{"compound": "monoclinic Ga₂InN₃", "space_group": "Cm, no. 8", "system": "neutral interstitial Cu atom (Cuᵢ), 24-site supercell, all Δμ = 0 relative to the elemental phases", "method": "PBEsol", "ΔE_f [eV]": 4.04}
{"compound": "monoclinic SnTe₄Zr", "space_group": "P2/m, no. 10", "method": "rev-vdW-DF2", "average DOS within approximately ±0.2 eV of the Fermi level [states/eV per atom]": 0.497}
{"compound": "trigonal BeO₂Zn(112̄0) surface", "space_group": "P3m1, no. 156", "system": "4.5-Å-thick slab", "method": "HSE06", "electron affinity [eV]": 3.03}
{"compound": "2H-SnS2", "space_group": "P-3m1", "system": "sheet, 5 layers", "method": "PBE+D3(BJ)", "electron affinity [eV]": 5.21, "experiment": "SnS2 (P-3m1): electron affinity = 4.16 eV (single crystal, 300 K, slight surface contamination, possible band bending, XPS and IPES)"}